Simulation summary

The band of the bend of SeH bonded to Si (one mode per cell) at the reacting site after the step H2Se(g) → SeH* + H* (at the two atoms of one dimer (bare Si and bare Si)) on Si (001) (2×1 phase, Cl-capped elsewhere) (2.4 nm² cell) was studied in r2SCAN+rVV10 (remark: the product may have lower forms), where its ω_harm equals 672 cm⁻¹ and its harmonic frequency with H replaced by D equals 493 cm⁻¹.